First-principles data

Cd2SiO4 (space group Fddd) / r²SCAN / enthalpy of formation -2.07 eV/atom
MoNi6Si (space group Cmmm, orthorhombic) / r²SCAN / enthalpy of formation -0.19 eV/atom
TlAl3P2S2 (space group Amm2, orthorhombic) / rev-vdW-DF2 / enthalpy of formation -0.76 eV/atom
RbRhPtPb2 (space group I-4m2, tetragonal) / GGA-PBE / enthalpy of formation -0.15 eV/atom
KNaO (space group Cm, monoclinic) / r²SCAN / enthalpy of formation -1.21 eV/atom
LiSbTeO6 (space group R3) / r2SCAN+rVV10 / enthalpy of formation -1.50 eV/atom
K3VMo3O13·2H2O (space group C2/m, monoclinic) / r²SCAN / enthalpy of formation -2.00 eV/atom
Li5Pb2Cl13 (space group P-1, triclinic) / r2SCAN+rVV10 / enthalpy of formation -1.49 eV/atom
Ga2Al3Ge3Te4 (space group P-3m1, trigonal) / r2SCAN+rVV10 / enthalpy of formation -0.28 eV/atom
TiP2 (space group I4/mcm) / r²SCAN / enthalpy of formation -0.85 eV/atom
K2SrBr3Cl (space group Pmc21) / r²SCAN / enthalpy of formation -2.26 eV/atom
BaCuAu (space group P-6m2, hexagonal) / GGA-PBE / enthalpy of formation -0.46 eV/atom
TbScCl6 (space group R-3, rhombohedral) / r2SCAN+rVV10 / enthalpy of formation -2.57 eV/atom
AgAl5Se8 (space group F-43m, cubic) / r2SCAN+rVV10 / enthalpy of formation -0.87 eV/atom
Rb4PtBi2 (space group Immm, orthorhombic) / r2SCAN+rVV10 / enthalpy of formation -0.26 eV/atom
Hf2V2AsP (space group Cmmm, orthorhombic) / r²SCAN / enthalpy of formation -1.00 eV/atom
Ni5Cu2 (space group Immm) / r²SCAN / enthalpy of formation 0.05 eV/atom
Sr7Ni5Ga2O20 (space group C2, monoclinic) / r2SCAN+U / enthalpy of formation -2.05 eV/atom
InSI (space group P2_1/c, monoclinic) / r2SCAN+rVV10 / enthalpy of formation -0.68 eV/atom
Th3Al6H (space group P3m1) / r²SCAN / enthalpy of formation -0.46 eV/atom
IrZnB (space group P4/nmm) / r²SCAN / enthalpy of formation -0.29 eV/atom
HfAu3 (space group P6_3/mmc, hexagonal) / r²SCAN / enthalpy of formation -0.41 eV/atom
Rb3WO4F (space group Imma, orthorhombic) / r²SCAN / enthalpy of formation -2.45 eV/atom
Ac2SbTe (space group I4_1/amd, tetragonal) / GGA-PBEsol / enthalpy of formation -1.41 eV/atom